First-principles data

SnGeSiO6 (P312), -4.5% (0001) biaxial strain, out-of-plane dimension fixed by DFT (PBEsol) → E(ε) − E(0) 82.09 meV per atom, mean in-plane normal stress in the tension-positive convention -33.52 GPa
kesterite Cu2ZnSnSe4, -2% uniaxial deformation along [001] by DFT (PBEsol) → E(ε) − E(0) 1.217 meV per atom, uniaxial stress σ (positive in tension) -0.849 GPa
TaNb3As2P2 (Cm), biaxial ε∥ = -3.6%, (001) plane by DFT (PBEsol) → E(ε) − E(0) 41.73 meV per atom, mean in-plane normal stress in the tension-positive convention -11.96 GPa
Ti5MoCo4 (P4/mmm), biaxial ε∥ = -0.75%, (110) plane by MACE-MPA-0 (machine-learned potential) → E(ε) − E(0) 1.005 meV per atom, mean in-plane normal stress in the tension-positive convention -1.589 GPa
Ga4BAs5 (R3m), ε = +1% along [11-20], all other strain components zero by r2SCAN+D4 → E(ε) − E(0) 0.967 meV per atom, uniaxial stress σ (positive in tension) 1.477 GPa
CsAuCdSe2 (Cmme), +1.5% biaxial strain in the (001) plane, other dimensions held by r2SCAN meta-GGA → E(ε) − E(0) 1.732 meV per atom, mean in-plane normal stress in the tension-positive convention 0.562 GPa
monoclinic MgWO4, +1.6% (001) biaxial strain, out-of-plane dimension fixed by r2SCAN+rVV10 → E(ε) − E(0) 5.642 meV per atom, mean in-plane normal stress in the tension-positive convention 5.003 GPa
RbO2Cl (Cmcm), biaxial ε∥ = +0.5%, (001) plane by DFT (PBEsol) → E(ε) − E(0) 0.111 meV per atom, mean in-plane normal stress in the tension-positive convention 0.180 GPa
wolframite-type ScTaO4, biaxial ε∥ = +0.75%, (010) plane by SevenNet-0 (machine-learned potential) → E(ε) − E(0) 1.209 meV per atom, mean in-plane normal stress in the tension-positive convention 2.144 GPa
3R-WS2, shear strain of +2.4% between the [11-20] and [1-100] directions by DFT-LDA → E(ε) − E(0) 3.148 meV per atom, shearing stress 2.491 GPa
Nb2MoO8 (P1), +2.4% (001) biaxial strain, out-of-plane dimension fixed by DFT-LDA → E(ε) − E(0) 16.57 meV per atom, mean in-plane normal stress in the tension-positive convention 7.416 GPa
Ga5AlP2As4 (R3), +3.6% uniaxial strain along [1-100] by r2SCAN meta-GGA → E(ε) − E(0) 10.81 meV per atom, uniaxial stress σ (positive in tension) 4.291 GPa
BaCuAs2 (Cmcm), -0.5% biaxial strain in the (001) plane by PET-MAD-S 1.6 (machine-learned potential) → E(ε) − E(0) 0.409 meV per atom, mean in-plane normal stress in the tension-positive convention -0.580 GPa
GaAl5PAs5 (P3m1), biaxial ε∥ = -1.2%, (0001) plane by GFN1-xTB (tight binding) → E(ε) − E(0) 2.908 meV per atom, mean in-plane normal stress in the tension-positive convention -1.810 GPa
wolframite-type GaTaO4 (P2/c), +2.4% biaxial strain in the (001) plane, other dimensions held by r2SCAN meta-GGA → E(ε) − E(0) 18.38 meV per atom, mean in-plane normal stress in the tension-positive convention 10.91 GPa
MgZn2In2O6 (R3m), +2% (11-20) biaxial strain, out-of-plane dimension fixed by DFT (PBEsol) → E(ε) − E(0) 8.972 meV per atom, mean in-plane normal stress in the tension-positive convention 5.436 GPa
C40 CrSi2 (P6222), -0.5% biaxial strain in the (0001) plane by PET-OMat-S (machine-learned potential) → E(ε) − E(0) 0.715 meV per atom, mean in-plane normal stress in the tension-positive convention -1.956 GPa
AuAsO2 (P21/m), +1.6% biaxial strain in the (001) plane, other dimensions held by DFT (PBEsol) → E(ε) − E(0) 2.164 meV per atom, mean in-plane normal stress in the tension-positive convention 1.420 GPa
Mg3ZnSe4 (Amm2), biaxial ε∥ = +2%, (010) plane by CHGNet 0.3.0 (machine-learned potential) → E(ε) − E(0) 2.485 meV per atom, mean in-plane normal stress in the tension-positive convention 0.719 GPa
TaVIr2O8 (Immm), biaxial ε∥ = -1%, (001) plane by HISS (remark: doubtful) → E(ε) − E(0) 5.409 meV per atom, mean in-plane normal stress in the tension-positive convention -8.397 GPa
Ag2HgGeS4 (I-42m), -3% biaxial strain in the (001) plane by PET-OMAD-S (machine-learned potential) → E(ε) − E(0) 6.749 meV per atom, mean in-plane normal stress in the tension-positive convention -1.643 GPa
SiGe (Amm2), +1.5% shear strain between [100] and [001] by DFT (PBEsol) → E(ε) − E(0) 1.014 meV per atom, shearing stress 1.018 GPa
Na2LaO6I (R-3), -1% biaxial strain in the (11-20) plane by MACE-MPA-0 (machine-learned potential) → E(ε) − E(0) 1.363 meV per atom, mean in-plane normal stress in the tension-positive convention -1.555 GPa
AlGa3P2Sb2 (C2), biaxial ε∥ = -1%, (100) plane by PET-OMAD-S (machine-learned potential) → E(ε) − E(0) 1.428 meV per atom, mean in-plane normal stress in the tension-positive convention -0.963 GPa